First-principles data

TaIr2Cu (space group I4/mmm) by HSE => volume 14.4 Å³ per atom